Computed values

heavily B-doped Si3Ge (P-4m2) with 1.04% substitution on the Si sublattice (3.8×10²⁰ cm⁻³), ordered alloy, neutral dopant array, 4 Si nearest neighbours, unrelaxed cell (undoped r2SCAN lattice), site symmetry -42m, SOC off
functional: TASK on r2SCAN geometries
remark: the same calculation in HSE06 missed its lab check; another form is close in energy, and other methods may prefer it
optical m* for p-type carriers: 0.296 m_e
unscreened free-carrier plasma energy: 1.32 eV